Computed values

| Formula | Symmetry | System | Functional | Remark | Result |
|---|---|---|---|---|---|
| tetragonal B₂GaAl₂N₅ | I4̄m2, #119 | - | PBEsol | - | lowest Γ-point phonon frequency excluding acoustic modes (imaginary reported as negative) 164.1 cm⁻¹; average ε_∞ 5.058; long-wavelength index of refraction (isotropic average) 2.249; signed birefringence (n_ε − n_ω) 0.003 |
| monoclinic Nb₅Hf | C2/m, #12 | under uniaxial strain of -1.5% in the [100] direction, other dimensions fixed | PET-OMat-S (machine-learned potential) | - | lowest Γ-point phonon frequency excluding acoustic modes (imaginary reported as negative) 95.30 cm⁻¹ |
| MoAu3 | R-3m | - | PBEsol | - | lowest Γ-point phonon frequency excluding acoustic modes (imaginary reported as negative) 42.15 cm⁻¹ |
| TiGe2 | P6222 | - | SevenNet-l3i5 (machine-learned potential) | - | lowest Γ-point phonon frequency excluding acoustic modes (imaginary reported as negative) 99.27 cm⁻¹ |
| tetragonal Ag₂ZnSiS₄ | I4̄, #82 | under uniaxial strain of -0.8% in the [110] direction | PBEsol | - | lowest Γ-point phonon frequency excluding acoustic modes (imaginary reported as negative) 31.67 cm⁻¹ |
| hexagonal Te₂Se | P6₃mc, #186 | under uniaxial strain of +2% in the [11̄00] direction | r2SCAN+D3(BJ) | - | lowest Γ-point phonon frequency excluding acoustic modes (imaginary reported as negative) 19.83 cm⁻¹ |
| YNaOS | R-3m | - | SevenNet-l3i5 (machine-learned potential) | - | lowest Γ-point phonon frequency excluding acoustic modes (imaginary reported as negative) 102.2 cm⁻¹ |
| tetragonal CaCuSn | P4/nmm, #129 | - | HISS | - | lowest Γ-point phonon frequency excluding acoustic modes (imaginary reported as negative) 55.14 cm⁻¹ |
| monoclinic InGaAl₂N₄ | C2/m, #12 | under 8 GPa | PBE0 | - | lowest Γ-point phonon frequency excluding acoustic modes (imaginary reported as negative) 160.2 cm⁻¹ |
| monoclinic CsK₂TlCl₄ | P2/m, #10 | - | MACE-MPA-0 (machine-learned potential) | - | lowest Γ-point phonon frequency excluding acoustic modes (imaginary reported as negative) 16.22 cm⁻¹ |
| 9R-BaRuO3 | R-3m | +1.6% uniaxial strain along [0001], other dimensions held | r²SCAN | - | lowest Γ-point phonon frequency excluding acoustic modes (imaginary reported as negative) 58.63 cm⁻¹ |
| hexagonal Sb₂Te | - | (101̄0) in-plane biaxial strain of +1.5% | rVV10 | - | lowest Γ-point phonon frequency excluding acoustic modes (imaginary reported as negative) 22.85 cm⁻¹ |
| 3R-MoS2 | R3m | - | rVV10 | - | lowest Γ-point phonon frequency excluding acoustic modes (imaginary reported as negative) 269.5 cm⁻¹ |
| tetragonal RuPt | P4/mmm, #123 | - | HSE06 | - | lowest Γ-point phonon frequency excluding acoustic modes (imaginary reported as negative) 163.1 cm⁻¹ |
| GaAl3PSb3 | R3m | - | PBEsol | - | lowest Γ-point phonon frequency excluding acoustic modes (imaginary reported as negative) 41.40 cm⁻¹ |
| BaZrN2 | I-42d | - | SevenNet-0+D3(BJ) (machine-learned potential) | - | lowest Γ-point phonon frequency excluding acoustic modes (imaginary reported as negative) 79.89 cm⁻¹ |
| monoclinic LiHTe | P2₁/m, #11 | - | MACE-MPA-0 (machine-learned potential) | doubtful: it relaxed to a cell whose proportions differ from the given one's by over 8% | lowest Γ-point phonon frequency excluding acoustic modes (imaginary reported as negative) -119.4 cm⁻¹ |
| rhombohedral La₃Se₂SF₃ | R32, #155 | with the lattice vectors of Y₃Se₂SF₃ | r²SCAN | - | lowest Γ-point phonon frequency excluding acoustic modes (imaginary reported as negative) 100.6 cm⁻¹; average ε_∞ 5.988; long-wavelength index of refraction (isotropic average) 2.447 |
| CuGaI4 | I-4 | at 1.5 GPa | CHGNet 0.3.0+D3(BJ) (machine-learned potential) | - | lowest Γ-point phonon frequency excluding acoustic modes (imaginary reported as negative) 39.18 cm⁻¹ |
| trigonal ordered HgS₀.₂₅Te₀.₇₅ | P3m1, #156 | - | PBEsol | - | lowest Γ-point phonon frequency excluding acoustic modes (imaginary reported as negative) 16.41 cm⁻¹ |
| tetragonal ordered Sc₀.₅In₀.₅N | I4₁/amd, #141 | - | PBEsol | - | lowest Γ-point phonon frequency excluding acoustic modes (imaginary reported as negative) 141.5 cm⁻¹; average ε_∞ 9.489; long-wavelength index of refraction (isotropic average) 3.080 |
| trigonal RaPbSeO₆ | P312, #149 | - | PET-MAD-S 1.6 (machine-learned potential) | - | lowest Γ-point phonon frequency excluding acoustic modes (imaginary reported as negative) 67.63 cm⁻¹ |
| BaAu2Te2 | I4/mmm | - | PBEsol | - | lowest Γ-point phonon frequency excluding acoustic modes (imaginary reported as negative) 22.68 cm⁻¹ |
| monoclinic elemental chlorine | P2₁/c, #14 | under 3 GPa | HSE06+D3 | - | lowest Γ-point phonon frequency excluding acoustic modes (imaginary reported as negative) 86.06 cm⁻¹ |
| trigonal CdHgZn₂Se₄ | P3m1, #156 | under 4 GPa | Stillinger-Weber (force field) | - | lowest Γ-point phonon frequency excluding acoustic modes (imaginary reported as negative) 43.53 cm⁻¹ |
| trigonal In₃Al₃P₂Sb₄ | P3m1, #156 | under 3 GPa | PET-OMAD-S (machine-learned potential) | - | lowest Γ-point phonon frequency excluding acoustic modes (imaginary reported as negative) 25.16 cm⁻¹ |
| In2Ga5P7 | I-4m2 | - | r²SCAN | - | lowest Γ-point phonon frequency excluding acoustic modes (imaginary reported as negative) 53.21 cm⁻¹; average lattice thermal conductivity at room temperature 40.83 W/(m K); κ_L (⊥ c, 300 K) 49.45 W/(m K); isotopically pure lattice thermal conductivity κ_pure at room temperature, averaged over x, y and z 42.58 W/(m K) |
| RbAu3Si | R3m | +1.5% biaxial strain in the (11-20) plane, other dimensions held | N12 | - | lowest Γ-point phonon frequency excluding acoustic modes (imaginary reported as negative) 35.94 cm⁻¹ |
| orthorhombic ordered CdS₀.₂₅Se₀.₇₅ | Pmn2₁, #31 | under 6 GPa | Hartree-Fock | - | lowest Γ-point phonon frequency excluding acoustic modes (imaginary reported as negative) 34.07 cm⁻¹ |
| SiSe2 | C2221 | - | r2SCAN+D4 | - | lowest Γ-point phonon frequency excluding acoustic modes (imaginary reported as negative) -31.06 cm⁻¹; average ε_∞ 6.015; long-wavelength index of refraction (isotropic average) 2.453 |
| orthorhombic ordered Hg₀.₅Mg₀.₅Se | Pmc2₁, #26 | (001) in-plane biaxial strain of +2.4% | PBEsol | - | lowest Γ-point phonon frequency excluding acoustic modes (imaginary reported as negative) 21.65 cm⁻¹ |
| rhombohedral InAsO₂ | R3̄m, #166 | with the lattice vectors of InScO₂ | SevenNet-l3i5 (machine-learned potential) | - | lowest Γ-point phonon frequency excluding acoustic modes (imaginary reported as negative) -145.2 cm⁻¹ |